Calculated properties

DFT (r2SCAN) gives Ba7Gd3Y3PtTe12 in R3 (remark: the magnetic order is undecided) a net magnetic moment of 0.3 μB per atom.
DFT (r2SCAN) gives Fe2Co3Sb in P-3m1 a density of 8.84 g/cm³, an energy above competing phases of 139 meV/atom, a cohesive energy of 4.38 eV/atom and a states at Fermi level of 0.53 per eV per atom.
DFT (r2SCAN) gives Ti2VCoZnSi in P21/m a net magnetic moment of 0.0 μB per atom.
DFT (r2SCAN) gives tantalum monofluoride in P-1 a density of 9.76 g/cm³, an energy above competing phases of 57 meV/atom, a cohesive energy of 6.45 eV/atom and a states at Fermi level of 0.44 per eV per atom.
DFT (r2SCAN) predicts that GaAlS3 in Cc has a bulk modulus of 37 GPa.
DFT (r2SCAN) predicts that Pd3S8 in R-3 has a bulk modulus of 76 GPa.
DFT (r2SCAN) gives Ba3Ru2P4 in P2_1 a net magnetic moment of 0.0 μB per atom.
r2SCAN+rVV10 gives Mg2HgO3 in R-3m a volume of 12 Å³ per atom.
DFT (r2SCAN) predicts that Co4Si3 in Im-3m has a volume of 11 Å³ per atom.
r2SCAN+rVV10 gives Sr3WTe5 in P-1 a density of 5.97 g/cm³, an energy above competing phases of 57 meV/atom, a cohesive energy of 4.31 eV/atom and a states at Fermi level of 0.08 per eV per atom.
DFT (r2SCAN) predicts that the (221) face of Ce3HfO8 in Pm-3m has a surface energy of 1.0 J/m².
r2SCAN+rVV10 predicts that Sc2Au3P4 in C2/m has a volume of 17 Å³ per atom.
r2SCAN+rVV10 gives YAlAs2 in P2_1/c a net magnetic moment of 0.0 μB per atom.
r2SCAN+U gives Na2FeRh3O7 in P6_3/mmc (remark: the magnetic order is undecided) a largest atomic moment of 3.66 μB and a magnetisation of 0.00 T.
r2SCAN+rVV10 gives Cs5CuGaSb3 in R3m a calculated band gap of 0.8 eV.
DFT (r2SCAN) predicts that MgMo3O6 in Cm has a density of 5.90 g/cm³, an energy above competing phases of 179 meV/atom and a cohesive energy of 5.60 eV/atom.